Simulation summary

formula, system, method, Ge-Ge Wiberg bond order (bond to the leaving group), intrinsic atomic orbital charge on the central Ge [e], intrinsic atomic orbital charge on the leaving Ge [e], Ge-O Wiberg bond order (forming bond)
first transition state in the aqueous cleavage of the Ge-Ge bond of Ge(GeH3)(OH)2-GeH3 (a cluster model of germanium) by water, "2 further explicit waters, in pure water, direct path with no adduct; at this point: Ge-O forms, Ge-Ge breaks and H transfer", ωB97M-V/SMD//B3LYP-D4, 0.17, 1.28, -0.37, 0.67